Simulation summary

Compound  Case  Functional  Remark  Result
TiN(001)/a-Al2O3/TiN(001) stack with 5.2 extra O atoms per nm²  O atom (bonded to 2 Al at 1.82 to 2.02 Å and 1 Ti at 1.86 Å; bonded to the added Al; 2.0 Å into the amorphous Al2O3 from the electrode's outer plane) at Al on Ti's site (2.0 Å into the amorphous Al2O3 from the electrode's outer plane) in a stack  r2SCAN ΔSCF  atoms' shifts narrowly missed their lab check; one small model of the interface; the stack has a lower, rebuilt form; includes a wider rearrangement of the stack; atoms move off their sites; the oxide's binding energies are probably too high  Fermi-level-referenced O 1s binding energy (calibrated with one measured line) 530.32 eV
pristine C54 TiSi2(001)  O atom (bonded to C, and to Si and Ti of the surface) of intact adsorbed CF3COOH, coverage 0.64 per nm²  r2SCAN ΔSCF on r2SCAN+rVV10 geometries  its lab check passed, but had no case like this; the thin slab distorts; the surface is metastable, as it has a lower form  O 1s XPS peak position on a Fermi-referenced binding-energy scale calibrated with one measured line 532.34 eV
bare monoclinic HfO2(001)  surface O atom (bonded to 4 Hf; 2.0 Å below the surface's top heavy atom; one of 4 alike)  HSE06 ΔSCF on r2SCAN+rVV10 geometries  its lab check passed, but had no case like this; the surface is metastable, as it has a lower form  O 1s binding energy (referenced to the vacuum level, calibrated to one measured line) 536.37 eV; O 1s binding energy shift relative to the substrate peak 0.32 eV
trimethylsilylated α-cristobalite SiO2(101) (2.4 OSiMe3/nm², 2.4 OH/nm²)  O atom (in C5H2F6O2; bonded to C, and to Si of the surface; accepting an H bond from O) of reacted hexafluoroacetylacetone (enol) (turned into C6H5F6O2 (with CH3 from the slab, on Si)), coverage 0.61 per nm²  HSE06 ΔSCF on r2SCAN+rVV10 geometries  its lab check passed, but had no case like this; one of several forms of this termination; other products may be lower  E_B(O 1s) (adsorbate-free surface E_vac = 0, calibrated to one experimental line) 537.34 eV; O 1s binding energy shift relative to the substrate peak 0.12 eV
clean (111) surface of rhodium  O atom (bonded to C, and to Rh of the surface) of intact adsorbed EtCOOH, coverage 1.01 per nm²  RPBE ΔSCF on r2SCAN+rVV10 geometries  its lab check passed, but had no case like this  O 1s XPS peak position on a Fermi-referenced binding-energy scale calibrated with one measured line 532.06 eV
clean (0001) surface of ruthenium  O atom (in C5H7CuO2; bonded to C, and to Ru of the surface) of the adsorbed product of the step Cu(acac)2 → Cu(acac)* + acac*, coverage 0.99 per nm²  r2SCAN ΔSCF on r2SCAN+rVV10 geometries  its lab check passed, but had no case like this; the product may have lower forms  O 1s XPS peak position on a Fermi-referenced binding-energy scale calibrated with one measured line 530.77 eV
hydroxylated alpha-phase Al2O3 (0001) with 15.3 × 10¹⁴ bridging OH groups per cm²  surface O atom (bonded to H and Al, and to B of the adsorbate; donating 2 H bonds to O; 0.3 Å above the adsorbate-free surface's top heavy atom) beside intact adsorbed BMe3, coverage 0.73 per nm²  PBEsol ΔSCF on r2SCAN+rVV10 geometries  its lab check passed, but had no case like this  E_B(O 1s) (adsorbate-free surface E_vac = 0, calibrated to one experimental line) 536.12 eV; O 1s binding energy shift relative to the substrate peak 1.78 eV
Si0.5Ge0.5(100)-(2×1):H with one H per dimer atom  O atom (in O2; bonded to O, and to Si of the surface; one of 2 alike) of reacted O2 (inserted into a surface Si-Si bond), coverage 0.82 per nm²  HSE06 ΔSCF on r2SCAN+rVV10 geometries  one random arrangement of the alloy; other products may be lower; less sure, as electrons probably drifted into a level that the hole pulls down  E_B(O 1s) (adsorbate-free surface E_vac = 0, calibrated to one experimental line) 536.48 eV
hydroxylated monoclinic ZrO2 (-111) facet with 4.5 μ-OH groups per nm²  O atom (in C5H7O2; bonded to C, and to 2 Zr of the surface) of reacted acetylacetone (enol) (split into C5H7O2 (on Zr) and H (on O)), coverage 0.75 per nm²  PBEsol ΔSCF on r2SCAN+rVV10 geometries  its lab check passed, but had no case like this; other products may be lower  E_B(O 1s) (adsorbate-free surface E_vac = 0, calibrated to one experimental line) 536.52 eV; O 1s binding energy shift relative to the substrate peak 1.69 eV
AlN(10-10), with one OH on each top Al and one H on each top N  surface O atom (bonded to H and Al, and to Hf of the adsorbate; donating an H bond to O; level with the adsorbate-free surface's top heavy atom) beside the adsorbed product of the step O-H* + Hf(NMe2)4 → O-Hf(NMe2)3* + HNMe2, coverage 1.08 per nm²  PBEsol ΔSCF on r2SCAN+rVV10 geometries  its lab check passed, but had no case like this; the surface is metastable, as it has a lower form; the product may have lower forms  E_B(O 1s) (adsorbate-free surface E_vac = 0, calibrated to one experimental line) 536.55 eV
clean (111) surface of copper  O atom (bonded to C; O-C 1.15 Å) of intact adsorbed tricarbonyl(1,3-cyclohexadiene)ruthenium, coverage 1.14 per nm²  PBEsol ΔSCF on r2SCAN+rVV10 geometries  its lab check passed, but had no case like this; at best metastable, as a reacted form is lower  O 1s XPS peak position on a Fermi-referenced binding-energy scale calibrated with one measured line 533.04 eV
bare, unpassivated (110) NiAl  O atom (in C3NiO3; bonded to C; O-C 1.17 Å; one of 2 alike) of reacted Ni(CO)4 (split into C3NiO3 (on Al and Ni) and CO (on Ni)), coverage 1.08 per nm²  PBEsol ΔSCF on r2SCAN+rVV10 geometries  its lab check passed, but had no case like this; other products may be lower  O 1s XPS peak position on a Fermi-referenced binding-energy scale calibrated with one measured line 531.46 eV
clean (111) surface of iridium  O atom (bonded to 3 Ir of the surface) of reacted RuO4 (split into O3Ru (on Ir) and O (on Ir)), coverage 0.98 per nm²  RPBE ΔSCF on r2SCAN+rVV10 geometries  its lab check passed, but had no case like this; other products may be lower  O 1s XPS peak position on a Fermi-referenced binding-energy scale calibrated with one measured line 530.30 eV
gaseous ethoxytrimethylsilane (SiMe3(OEt))  O atom (bonded to C and Si), isolated molecule  RPBE ΔSCF on r2SCAN+rVV10 geometries  -  O 1s binding energy (referenced to the vacuum level, calibrated to one measured line) 537.24 eV; ΔBE(O 1s) vs. gas-phase H2O (reference O bonded to 2 H) -2.66 eV
bare a-InGaZnO4  O atom (bonded to C, and to Ga of the surface) of intact adsorbed CO2, coverage 0.86 per nm²  HSE06 ΔSCF on r2SCAN+rVV10 geometries  its lab check passed, but had no case like this; one small patch, and a learned potential made the glass; a bond of the surface opens  E_B(O 1s) (adsorbate-free surface E_vac = 0, calibrated to one experimental line) 538.12 eV; O 1s binding energy shift relative to the substrate peak 2.08 eV
(0001)-oriented β-Si3N4 with surface concentrations of 6.0 × 10¹⁴ NH2/cm² and 6.0 × 10¹⁴ NH/cm²  O atom (in a molecule with no bond to the surface; bonded to H and C; donating an H bond to N) of intact adsorbed HCOOH, coverage 0.67 per nm²  HSE06 ΔSCF on r2SCAN+rVV10 geometries  its lab check passed, but had no case like this  E_B(O 1s) (adsorbate-free surface E_vac = 0, calibrated to one experimental line) 537.06 eV
TiN(001)/a-Ta2O5/TiN(001) stack with 5.2 extra O atoms per nm²  O atom (bonded to 2 Ta at 1.83 to 2.02 Å with an angle of 139°; 4.0 Å into the amorphous Ta2O5 from the electrode's outer plane) in a stack  LAK ΔSCF on r2SCAN geometries  atoms' shifts narrowly missed their lab check; one small model of the interface; the oxide's binding energies are probably too high  Fermi-level-referenced O 1s binding energy (calibrated with one measured line) 530.79 eV
W(110)/a-HfO2/W(110)  O atom (bonded to 4 Hf at 2.18 to 2.25 Å; 4.1 Å into the amorphous HfO2 from the electrode's outer plane) in a stack  LAK ΔSCF on r2SCAN geometries  atoms' shifts narrowly missed their lab check; one small model of the interface; the stack has a lower, rebuilt form; the oxide's binding energies are probably too high  Fermi-level-referenced O 1s binding energy (calibrated with one measured line) 530.85 eV
Si(100)-(2×1), with one OH and one H on each dimer, and every OH on the same side of the row  surface O atom (bonded to H and Si, and to B of the adsorbate; donating an H bond to O; 0.1 Å below the adsorbate-free surface's top heavy atom) beside intact adsorbed BCl3, coverage 0.85 per nm²  r2SCAN ΔSCF on r2SCAN+rVV10 geometries  its lab check passed, but had no case like this; at best metastable, as a reacted form is lower  E_B(O 1s) (adsorbate-free surface E_vac = 0, calibrated to one experimental line) 538.20 eV
monoclinic HfO2(010) between TiN(001) electrodes  added O atom (bonded to 3 Hf at 2.10 to 2.20 Å and 1 Ti at 2.16 Å; 2.1 Å into the monoclinic HfO2(010) from the electrode's outer plane) at interstitial O (2.1 Å into the monoclinic HfO2(010) from the electrode's outer plane) in a stack  r2SCAN ΔSCF  atoms' shifts narrowly missed their lab check; one small model of the interface; the stack has a lower, rebuilt form; includes a wider rearrangement of the stack; atoms move off their sites; the oxide's binding energies are probably too high  Fermi-level-referenced O 1s binding energy (calibrated with one measured line) 531.54 eV
bare GaN(10-10)  O atom (in C2H5O; bonded to C, and to Ga of the surface) of reacted EtOH (split into C2H5O (on Ga) and H (on N)), coverage 1.01 per nm²  PBEsol ΔSCF on r2SCAN+rVV10 geometries  its lab check passed, but had no case like this; other products may be lower  E_B(O 1s) (adsorbate-free surface E_vac = 0, calibrated to one experimental line) 535.54 eV
clean hexagonal La2O3(0001)  surface O atom (bonded to 2 La, and to Hf of the adsorbate; 0.9 Å above the adsorbate-free surface's top heavy atom) beside the adsorbed product of the step HfCl4 → HfCl3* + Cl*, coverage 0.83 per nm²  r2SCAN ΔSCF on r2SCAN+rVV10 geometries  its lab check passed, but had no case like this; the product may have lower forms; a little less sure, as it converged slowly  E_B(O 1s) (adsorbate-free surface E_vac = 0, calibrated to one experimental line) 534.37 eV
clean, distorted cubic TaN(100) surface  O atom (in OH; bonded to H, and to Ta of the surface) of reacted acetylacetone (enol) (split into C5H7O (on Ta) and OH (on Ta)), coverage 0.65 per nm²  RPBE ΔSCF on r2SCAN+rVV10 geometries  its lab check passed, but had no case like this; the thin slab distorts; the surface is metastable, as it has a lower form; the slab is probably too thin, so it may be 0.4 eV off; other products may be lower  O 1s XPS peak position on a Fermi-referenced binding-energy scale calibrated with one measured line 531.15 eV